Computed values

r2SCAN+rVV10 run on bilayer of α-In2Se3 (fourfold side down) on α-In2Se3 (fourfold side up) in AcBbA AbBcA stacking, out-of-plane pressure of 2 GPa, stacking labeled bottom to top, anions in uppercase (remark: not checked against measurements; a layer's own planes slip at some shifts, so it may keep its form only by symmetry) finished: energy (enthalpy) relative to AcBbA BcCaB stacking = 221.64 meV per unit cell, perpendicular distance between facing atomic planes of neighbouring layers = 3.562 Å